Crystal  Case  Functional  Remark  Average rate of phonon scattering by defects at 2 THz [ns⁻¹]  Average rate of phonon scattering by defects at 3 THz [ns⁻¹]  Average rate of phonon scattering by defects at 4 THz [ns⁻¹]  Average rate of phonon scattering by defects at 6 THz [ns⁻¹]  Average rate of phonon scattering by defects at 8 THz [ns⁻¹]  Average rate of phonon scattering by defects at 12 THz [ns⁻¹]
zincblende carborundum  Li in an interstitial position (Li_{i}), q = +1, defect density 1×10²⁰ cm⁻³, without phonon-carrier scattering  HSE06 (partly with r2SCAN force constants) + T-matrix and Boltzmann transport  the same calculation in r2SCAN missed its lab check on dopants that give free carriers; the defect's scattering is probably a little low  0.038  0.21  0.73  3.9  19  64